| crystal | symmetry | theory | result |
|---|---|---|---|
| SrLa₂Ru | #160 | r2SCAN | theoretical band gap 0.00 eV |
| UV₂Se₆ | #12 | r²SCAN+rVV10 | formation energy -1.01 eV per atom |
| EuGdH₄ | #123 | r2SCAN | magnetisation 2.12 T; spin polarisation at Fermi level 54 % |
| SbP₃O₉ | #9 | r2SCAN | elastic constant (C11) 83.2 GPa; elastic constant (C12) 23.9 GPa; elastic constant (C13) 29.9 GPa; elastic constant (C22) 55.7 GPa; elastic constant (C23) 36.3 GPa; elastic constant (C33) 91.3 GPa |